Computed values

* Sr2TiNbO6 in Fm-3m: PBEsol DOS within ~0.4 eV of EF 0.199 states/eV per atom